Computed values

Compound; Space group; System; Functional; Remark; Result
the gas-phase dissociation Si(NH2)⁻ → Si + NH2⁻; -; -; ωB97M-V//ωB97X-D3(BJ); "not checked against measurements; a ground state's spin is unsure; the ion is at best metastable"; dissociation energy at 0 K 3.69 eV
CsCl-type NiAl Σ3 (112)[1-10] symmetric tilt boundary with P replacing Al; -; 2.49 solute atoms per nm²; r2SCAN; -; "shortest P–Ni interatomic distance 2.24 Å; shortest P–Al interatomic distance 2.61 Å; increase in normal expansion over the pure, solute-free grain boundary -0.04 Å"
product complex of the gas-phase ligand exchange Al(N(CH3)2)3 + Al(CH3)3 → Al(N(CH3)2)2(CH3) + Al(N(CH3)2)(CH3)2; -; singlet; PW6B95-D3(BJ)//ωB97X-D3(BJ); not checked against measurements; H(298 K) − ΣH(free reactants, 298 K) -240.7 kJ/mol
gas-phase reaction SiCl3(CH2CH2CH3) + cyclo[CH2SiH2CH2SiH2] → SiCl2(CH2CH2CH3)(CH2SiH2CH2SiH2Cl); -; "second reactant: a molecular model of a carbosilane ring of two Si; surface modeled: a low-k organosilicate"; transition-state theory with Eckart tunneling on PBE0-D3(BJ)//ωB97X-D3(BJ); not checked against measurements; "log10(k_∞/cm³ molecule⁻¹ s⁻¹) at 100 °C -39.8; log10(k_∞/cm³ molecule⁻¹ s⁻¹) at 200 °C -34.8; log10(k_∞/cm³ molecule⁻¹ s⁻¹) at 300 °C -31.5; log10(k_∞/cm³ molecule⁻¹ s⁻¹) at 400 °C -29.1"
Si-doped wurtzite AlN with Si on 18.8% of cation sites and charge-compensating vacancies on 6.25% of cation sites; -; stress-free, one quasi-random Al36Si9N48 cell, uniform polarization reversal through the layered hexagonal structure; LDA; not checked against measurements; "polarization reversal barrier 188.4 meV per formula unit; energy offset of the reversed-polarization state from the starting state, without dopant migration 12.1 meV per formula unit; c-axis spontaneous polarization, half the polarization change on switching 139.8 μC cm⁻²"
Co; Fm-3m; Mn_Co–Mn_Co defect pair, 108-site supercell, 2.60 Å apart, on lattice sites 2.48 Å apart, sharing 4 host neighbours, parallel moments; r2SCAN; -; local magnetic moment on Mn 3.45 μB
gas-phase reaction Ta(tBu)Cl4 → TaCl4 + tBu; -; -; a collision-limit estimate on PBE0-D3(BJ); not checked against measurements; "maximum possible log10 k∞ at 200 °C, k∞ in s⁻¹ 1.6; maximum possible log10 k∞ at 300 °C, k∞ in s⁻¹ 4.7; maximum possible log10 k∞ at 400 °C, k∞ in s⁻¹ 6.9"
aqueous equilibrium C4H16N3³⁺ ⇌ C4H15N3²⁺ + H⁺; -; ligand, in any protonation state: diethylenetriamine; ωB97M-V/SMD//B3LYP-D4 with 12 explicit outer waters plus a DLPNO-CCSD(T) correction found without them; the method's mean absolute error on like measurements is 1.0 log units; pKa (25 °C) 6.4
amorphous InGaZnO_x (In/Ga/Zn molar ratio 2/3/1); -; O atom (neighbours Ga at 1.83 Å (which has 4 O), Ga at 1.86 Å (5 O), Zn at 2.24 Å (4 O)), defect-free, quenched sample 2; r2SCAN; "not checked against measurements; a learned potential made the glass"; O 1s binding energy shift in the initial-state approximation, relative to the O mean in the pristine film -0.56 eV
Sn₂Cu₂Ca; C2/m; r2SCAN structure, axes b < c < a; LAK + Boltzmann transport with a constant mean free path; the same calculation in r2SCAN missed its lab check; orientationally averaged weak-field ordinary Hall coefficient at 295 K 2.31 ×10⁻¹⁰ m³/C
PtLi₂H₂; Immm; r2SCAN structure, axes a < b < c; r2SCAN; -; "product of bulk resistivity and electron mean free path for current along a, with constant mean free path 15.8 ×10⁻¹⁶ Ω m²; (ρ₀λ)_b, constant mean free path 23.0 ×10⁻¹⁶ Ω m²; (ρ₀λ)_c, constant mean free path 527 ×10⁻¹⁶ Ω m²; ρ·λ (constant-MFP model, with ρ taken as 3/Tr σ) 27.7 ×10⁻¹⁶ Ω m²"
Al₃YN₄; Cm; Al-site W (W_Al), an ordered alloy, on the 2a site with 4 N neighbours at a mean 1.96 Å; DD-RSH-CAM; -; "distance between W and its nearest neighbor N in the +3 charge state 1.84 Å; W dopant offset from the lattice site at q = +3 0.08 Å; distance between W and its nearest neighbor N in the +2 charge state 1.85 Å; W dopant offset from the lattice site at q = +2 0.05 Å; distance between W and its nearest neighbor N in the +1 charge state 1.99 Å; W dopant offset from the lattice site at q = +1 0.19 Å"
O interstitial near the amorphous SiO₂/amorphous InGaZnO₄ interface; -; 3.2 Å into the amorphous InGaZnO4 from interface 2, bonded to 2 In + 1 O at charge +1, bonded to 3 In + 1 Zn at charge -2; HSE06; one site in one model; "total spin magnetic moment (q = +1) 1 μB; d(O–O), shortest bond of the O atom, q = +1 1.297 Å; IAO-based partial atomic charge on O at total charge +1 -0.19 e; maximum on-site spin moment from Hirshfeld partitioning, on O, charge state +1 0.53 μB"
the aqueous cleavage of the Zn-O bond of Zn(OH)(H2O)2-OZn(OH)(H2O)2 (a cluster model of an oxide of In, Ga, Zn or Sn, such as IGZO or ITO) by HO2⁻ (keeping its O-O bond); -; 3 further explicit waters, etchant at 1 mol/L, a path on which the metal first binds the new group; r2SCAN-D4/SMD//B3LYP-D4; "this method missed its lab check; the metal has fewer neighbors than in many solids, so may react far more easily than its film; the metal may hold too few waters; ωB97M-V's barriers on metals are below measured ones; forms with a further bridge, which can be much lower, were left out"; "ΔG‡ at 25 °C (maximum rise in G from the reactants or any prior minimum) 23.0 kJ/mol; log10 k (Eyring, per bond, k in s⁻¹, 25 °C, 1 M etchant) 8.8"
gas-phase reaction Zr(NHtBu)4 → Zr(NH2)(NHtBu)3 + Me2C=CH2; -; -; PBE0-D3(BJ); -; "size of the imaginary frequency along the reaction coordinate at the transition state 1065 1/cm; breaking C-H bond length in the transition state 1.662 Å; breaking N-C bond length in the transition state 1.557 Å; interatomic distance between nitrogen and hydrogen in the transition state, for the bond that forms 1.153 Å"
amorphous InGaZnO_x (In/Ga/Zn molar ratio 1/3/2); -; "Ga atom (with a share of the trapped electrons; neighbours O at 1.87, 1.88 and 1.90 Å; nearest metal Ga at 2.57 Å; 1.66 Å from the defect) at an O vacancy (charge 0; the missing O was bonded to 3 Ga; nearest metals Ga at 1.4 Å, Ga at 1.7 Å, Ga at 1.9 Å, Zn at 3.5 Å and Zn at 3.5 Å)"; r2SCAN ΔSCF; "not checked against measurements; a learned potential made the glass"; Ga 2p core-level shift (CLS) from the mean Ga binding energy in the pristine film -0.65 eV
monoclinic (P21/c) Hf₀.₅Zr₀.₅O₂ where La and Ga occupy 6.25% and 6.25% of the cation sites and compensating vacancies occupy 3.12% of the O sites; -; stress-free, one quasi-random Hf14Zr14La2Ga2O62 cell; PBEsol; -; "mean strain-clamped static permittivity, electronic plus ionic 21.4; minimum principal value of the static relative permittivity tensor at fixed strain 18.0; intermediate principal value of the clamped static dielectric tensor 22.5; maximum principal static dielectric constant, strain-clamped 23.7"
Ta2N; P-31m; dissolved Mn, rich limits set by the pure elements or spontaneous vacancies, ignoring other compounds; PBEsol on r2SCAN geometries; the same calculation in r2SCAN missed its lab check; "Q (V_Ta mechanism, equilibrium, Ta-rich, from the most stable site) 5.53 eV; Q (V_Ta mechanism, equilibrium, N-rich, from the most stable site) 3.94 eV"
aqueous half-reaction [WO(OH)2(H2O)3]⁺ + e⁻ ⇌ [W(OH)4(H2O)2]; -; -; PBE0-D3(BJ)/SMD//B3LYP-D4 with 12 explicit outer waters; the method's mean absolute error on like measurements is 0.19 V; standard half-cell reduction potential versus SHE -0.96 V
zinc-blende SiGe; -; H–O complex (Hᵢ–Oᵢ), an ordered alloy, charge -1, Cs symmetry; r2SCAN; -; "length of the H–Si bond at the defect center in a supercell of 64 lattice sites with single-k-point sampling 1.607 Å; length of the O–Si bond at the defect center in a supercell of 64 lattice sites with single-k-point sampling 1.639 Å; net μ_spin 0 μB"
Si-H bond oxidation by H₂O₂ in water (SiGe cluster model SiH₂(GeH₃)-H); -; 3 further explicit waters, etchant at 1 mol/L, multistep oxidation; ωB97M-V/SMD//B3LYP-D4; "this method missed its lab check; the change with temperature is unreliable"; "ΔG‡ at 80 °C (maximum rise in G from the reactants or any prior minimum) 148.8 kJ/mol; log10 k (Eyring, per bond, k in s⁻¹, 80 °C, 1 M etchant) -9.1"
2H-WSe₂; P6₃/mmc; W-site Ti (Ti_W), 2H polytype, at the measured lattice, charge -2, atom: Se with 1 Ti at 2.52 Å and 2 W at 2.53 Å, 2.5 Å from the defect; r2SCAN ΔSCF; such values missed their lab check, which had only other elements; "ΔE_B(Se 3d) relative to the perfect crystal -1.24 eV; initial-state contribution to the Se 3d core-level shift relative to the perfect crystal -1.23 eV; final-state contribution to the Se 3d core-level shift relative to the perfect crystal -0.01 eV"
water-induced Si–Ge bond scission in aqueous SiH₂(GeH₃)-GeH₃ (a molecular model of SiGe); -; 3 further explicit waters, in pure water, associative path; PBE0-D3(BJ)/SMD//B3LYP-D4; "this method missed its lab check; the change with temperature is unreliable; ωB97M-V's barriers for Ge and SiGe are far above those from measured etch rates"; "per-bond log10 TST rate (rate in s⁻¹) in water alone at T = 80 °C -5.2; per-bond log10 TST rate (rate in s⁻¹) in water alone at T = 160 °C -3.3"
Si(001)-(2×1):H surface with SB steps of the nonrebonded type, bare only at the reaction site; -; "reaction GeH3* + H* → GeH2* + H2(g) (elimination from an adsorbed fragment; the group's H leaves with the other site's H) at two neighbouring atoms of a step's edge (Si-GeH3 and Si-H), 4.73 nm² cell"; rev-vdW-DF2//r2SCAN+rVV10; not checked against measurements; best-site reaction energy, products separated 0.88 eV
cyclo[CCHCHCHCH] adsorbed on Rh(211); -; -; RPBE//rev-vdW-DF2; the same calculation in rev-vdW-DF2 missed its lab check; reaction energy of formation from gaseous CH₄ and gaseous H₂ 6.22 eV
monoclinic HfO₂; -; Hf-site Mo (Mo_Hf), charge -3, spin 1/2, about C1 symmetry, nucleus: Hf with 7 O at 1.99 to 2.41 Å and 1 Mo at 2.74 Å, 2.74 Å from the atom with the most spin; HSE06; "hardly checked against measurements for such a metal; this charge is never the stable one; the isotropic part lacks core polarization"; "isotropic component of the ¹⁷⁷Hf hyperfine tensor -20.3 MHz; ¹⁷⁷Hf dipolar HFC A_dip (A∥ = A_iso + 2A_dip) -0.78 MHz"
AlH₃(a) → AlH₂(a) + H(a) on RhAl(110)-Al/Rh; -; -; harmonic transition-state theory on r2SCAN+rVV10//rev-vdW-DF2; the same calculation in rev-vdW-DF2 missed its lab check on barriers; "base-10 logarithm of the forward reaction rate constant in s⁻¹ at 200 °C 12.9; base-10 logarithm of the forward reaction rate constant in s⁻¹ at 300 °C 12.9; base-10 logarithm of the forward reaction rate constant in s⁻¹ at 400 °C 12.9; log10(k_rev/s⁻¹) at 300 °C, per site at unit coverages 12.3; log10 of the reactive sticking probability at 300 °C 0.0"
MgO; Fm-3m; N on O's site, in its lowest form at each charge; HSE06; "the supercell may bias an open shell's anisotropy; not checked against measurements"; "lowest diagonal component of the elastic dipole tensor in its principal axes, for charge state +1 and a Fermi level at the valence band edge (positive if it swells the crystal) 2.3 eV; middle of the three eigenvalues of the elastic dipole P, charge state q = +1, Fermi level pinned at the VBM, P > 0 for expansion 2.3 eV; elastic dipole tensor, max. principal value (q = +1, E_F at VBM, > 0 for expansion) 9.2 eV"
Si dangling bond (backed by one Ge, one O and one Si) with added SH near the interface of HfO2/SiO2 on Si0.75Ge0.25(001) strained to Si; -; 0.6 Å into the Si0.75Ge0.25 from interface 1, the upper (001) face of Si0.75Ge0.25 against SiO2; HSE06; "one site in one model; the site was built around H, so may be tight; a lower structure may be missing; not checked against measurements"; "passivation reaction energy (negative if exothermic) exchanging atoms with orthorhombic S8 and H2 molecules (Fermi level at mid-gap of Si0.75Ge0.25) -1.38 eV; passivation reaction energy (negative if exothermic) from H2S, releasing 1/2 H2 (Fermi level at mid-gap of Si0.75Ge0.25) -0.95 eV"
formation of the weakly bound complex GeH₂⁺ plus free NH₃ and 2 outgoing electrons by electron impact on gas-phase GeH₂(NH₃); -; -; PBE0-D3(BJ)//ωB97X-D3(BJ); not checked against measurements; thermochemical onset at 0 K 9.78 eV
gaseous MoCl4(NCMe)2; -; name: bis(acetonitrile)tetrachloromolybdenum; binary-encounter-Bethe (BEB) theory on Hartree-Fock orbitals with an ωB97M-V threshold; "not checked against measurements; its ionization threshold is unsure; Hartree-Fock's electronic state may differ from DFT's"; "Maxwellian-averaged ionization rate coefficient at an electron temperature of 2 eV 8.6e-16 m³/s; Maxwellian-averaged ionization rate coefficient at an electron temperature of 3 eV 6.7e-15 m³/s; Maxwellian-averaged ionization rate coefficient at an electron temperature of 5 eV 4.2e-14 m³/s; Maxwellian-averaged ionization rate coefficient at an electron temperature of 10 eV 2.1e-13 m³/s"
single Ir atom on freestanding monolayer 1H-MoSe₂ with one Mo and three adjacent Se atoms removed from the upper face; -; -; r2SCAN+rVV10; "not checked against measurements; the top is a crossing of two electronic states; leaving the opening costs more"; "ΔE‡ for downward passage through the sheet, relative to the landing site on the upper face 0.20 eV; out-of-plane diffusion barrier across the sheet from the bottom side, from the landing site 0.14 eV"